compound & space group & system & theory & remark & result \\
\hline
dissociation of adsorbed CH$_{2}$CH into adsorbed CH$_{2}$ and CH on the Si-terminated C54 TiSi$_{2}$(111) surface & - & - & RPBE//rev-vdW-DF2 & not checked against measurements & reaction energy (each species adsorbed separately) 0.37 eV \\
N adsorbed on clean Cu(111), coverage 18.2 nm⁻² & - & cell area 0.66 nm² & r²SCAN+rVV10 & a rebuilt layer, which a real surface needn't reach & mean Bader charge before the modification (surface Cu bonded to 2 N of the added atoms) 0.00 e; mean Bader charge after the modification (surface Cu bonded to 2 N of the added atoms) 0.50 e; mean length of the intact back bonds to Cu before the modification (surface Cu bonded to 2 N of the added atoms) 2.514 Å; mean length of the intact back bonds to Cu after the modification (surface Cu bonded to 2 N of the added atoms) 2.676 Å \\
clean Ru(0001) surface & - & reaction HfCpCl3 → Hf(C5H5)Cl2* + Cl* (HfCpCl3 = trichloro(cyclopentadienyl)hafnium) at a full inhibitor layer of acetic acid (bound by AcOH → C2H3O2* + ½ H2; 7.6 per nm²), 1.57 nm² periodic slab, gas held at 10 Pa & transition-state theory on rev-vdW-DF2//r²SCAN+rVV10 & not checked against measurements; from a constrained structure, not a true saddle; the inhibitors move aside, over an unknown barrier; with estimated vibrations & log10 of the rate constant of the reaction from the adsorbed state in s⁻¹ (250 °C) -41.3 \\
non-resonant production of the Ca⁺/I⁻ ion pair by electron impact on gaseous CaI & - & - & ωB97M-V//ωB97X-D3(BJ) & not checked against measurements & thermochemical threshold energy at 0 K 5.81 eV \\
Zn,O-codoped wurtzite GaN with 8.33% of the cation sites occupied by Zn and 8.33% of the anion sites by O & - & unstressed, one Ga$_{44}$Zn$_{4}$N$_{44}$O$_{4}$ SQS, uniform polarity inversion across the flat-layer hexagonal state & r²SCAN & - & spontaneous polarization (half the charge switched along c) 129.1 μC/cm² \\
α-aluminum(III) oxide & R$\bar{3}$c, #167 & C$_{\mathrm{Al}}$-O$_{\mathrm{i}}$ pair, charge state +1 & r²SCAN & - & Bader charge of O (one atom 0.7 Å from the defect's centre) -0.55 e; Bader charge of O (one atom 1.7 Å from the defect's centre) -1.43 e; Bader charge of O (mean over 2 atoms 1.8 Å from the defect's centre) -1.40 e; Bader charge of O (one atom 1.9 Å from the defect's centre) -0.94 e; Bader charge of O (one atom 2.4 Å from the defect's centre) -1.58 e; Bader charge of O (one atom 2.5 Å from the defect's centre) -1.64 e \\
cyclo[CH2CH2CH2CH2CH2] adsorbed on Mo/N-terminated β-Mo2N(001) & - & - & rev-vdW-DF2 & - & longest C-C bond length within the adsorbate 1.55 Å \\
interstitially incorporated Ge in amorphous SiO$_{2}$ & - & q = +2, midgap Fermi level, mean over the most stable site in each supercell & r²SCAN & not checked against measurements; a learned potential made the glass & solution energy (against bulk Ge) 3.87 eV; solution energy (against a free Ge atom) -0.01 eV \\